According to a calculation of effective masses (r2SCAN on HSE06's structure, without spin-orbit coupling), antiperovskite Mg₃AsN in #221 has a hole effective mass in the lightest direction of 0.60 m_0, a hole effective mass in the heaviest direction of 0.60 m_0, a splitting between the top two valence bands at the VBM of 0.00 eV, a minimum energy separation to the next conduction band for states near the CBM of 0.00 eV, a minimum splitting between the top two valence bands near the VBM of 0.00 eV and a larger of mean me* and mean mh* at the r²SCAN level of 0.60 m_0.